When the band of the N-H stretch of hydrogen-bonded NH2 bonded to Al (one mode per cell) at the reacting site after the step N-H* + SiMe3(NMe2) → N-SiMe3* + HNMe2 on AlN(10$\bar{1}$0) with 1 ML NH$_2$ atop surface Al and 1 ML H atop surface N (one per site) (0.9 nm² cell) is calculated with PBEsol (remark: the product may have lower forms), the harmonic frequency is 3308 cm^-1.